DFT-r2SCAN gives Ba2LaTaO6 [P2_1/c] a formation energy per atom of -3.38 eV/atom.
DFT-r2SCAN gives B2O3 [R-3c] a formation energy per atom of -2.51 eV/atom. Experiment gives B2O3 (phase not stated) a formation enthalpy of -302 kcal/mol (298 K, crystalline).
DFT-r2SCAN gives Mn4CoSiB2 [I4/mcm] a formation energy per atom of -0.39 eV/atom.
DFT-r2SCAN gives Mo2TcB2 [Cmmm] a formation energy per atom of -0.40 eV/atom.
DFT-r2SCAN gives BaO [P6_3/mmc] a formation energy per atom of -2.72 eV/atom. Experimentally, BaO (Fm-3m) has a formation enthalpy of -553.5 kJ/mol.
r2SCAN+rVV10 predicts that Fr2RbSb [F-43m] has a formation energy per atom of -0.50 eV/atom.
HSEsol predicts that Cs2RbNbSe4 [Cmc2_1] has a formation energy per atom of -1.25 eV/atom.
r2SCAN+U predicts that AlV2F9 [P-3m1] has a formation energy per atom of -3.40 eV/atom.
DFT-r2SCAN predicts that ZrB3 [P-3m1] has a formation energy per atom of -0.70 eV/atom.
r2SCAN+rVV10 predicts that BiPtAlSe4 [Cm] has a formation energy per atom of -0.58 eV/atom.
DFT-r2SCAN gives YMn3AlB [Amm2] a formation energy per atom of -0.31 eV/atom.
r2SCAN+rVV10 predicts that FePb2Sb [C2/m] has a formation energy per atom of 0.03 eV/atom.
r2SCAN+rVV10 gives Zr2AlSb2 [P1] a formation energy per atom of -0.68 eV/atom.
DFT-r2SCAN predicts that ZrMo2O6 [P-31m] has a formation energy per atom of -2.50 eV/atom.
r2SCAN+rVV10 gives Al2TiTe5 [C2/m] a formation energy per atom of -0.60 eV/atom.
DFT-r2SCAN predicts that Nb8Ge [Fmmm] has a formation energy per atom of -0.08 eV/atom.
DFT-r2SCAN gives Co3Ni3Cu [Pmma] a formation energy per atom of 0.00 eV/atom.
DFT-r2SCAN gives Ti4MoNi3 [Cmcm] a formation energy per atom of -0.30 eV/atom.
r2SCAN+U gives Nb2VO5 [Cc] a formation energy per atom of -2.67 eV/atom.
DFT-HSE06 predicts that Na8MgIn6TiS16 [P2/m] has a formation energy per atom of -1.10 eV/atom.
r2SCAN+rVV10 predicts that Sb3SeS3 [P-1] has a formation energy per atom of -0.20 eV/atom.
DFT-r2SCAN gives TbFe2SiC [Cmcm] a formation energy per atom of -0.45 eV/atom.
DFT-r2SCAN gives YMo5 [P4/mmm] a formation energy per atom of 0.05 eV/atom.
DFT-r2SCAN predicts that RhBF6 [P-1] has a formation energy per atom of -2.39 eV/atom.
r2SCAN+U+rVV10 predicts that TiO2 [Pmmn] has a formation energy per atom of -3.23 eV/atom. In experiments on TiO2 (phase not stated), the formation enthalpy is -944.7 kJ/mol (298 K).
DFT-r2SCAN gives Be2Al6O11 [P2_1] a formation energy per atom of -3.20 eV/atom.
DFT-r2SCAN predicts that double perovskite Sr2InSbO6 has a formation energy per atom of -2.42 eV/atom.
DFT-r2SCAN gives ScVO4 [P2/c] a formation energy per atom of -3.10 eV/atom.
r2SCAN+rVV10 predicts that Ni3Ga2Sb4 [P4/mmm] has a formation energy per atom of -0.05 eV/atom.
DFT-r2SCAN gives RuIrO3 [Pm] a formation energy per atom of -0.93 eV/atom.
r2SCAN+rVV10 predicts that In2TeSe5 [P1] has a formation energy per atom of -0.37 eV/atom.
r2SCAN+U+rVV10 predicts that Bi2FeO5 [Cmc2_1] has a formation energy per atom of -1.30 eV/atom.